Simulation summary

crystal	symmetry	case	theory	remark	result
tetragonal LaCu₂Zn₄	I4/mmm	(101) face, 8.0 Å thick film	HSEsol	doubtful: it includes the strain energy of another functional's geometry	specific surface energy 1.49 J/m²
trigonal ScPdP	P31m	Au at the Pd position, 1 out of 9	r2SCAN+SOC	doubtful: the average over energy may be far from the value at the Fermi level itself, and can even change the other way	electronic density of states near the Fermi level (within about 0.4 eV) 0.195 states/eV per atom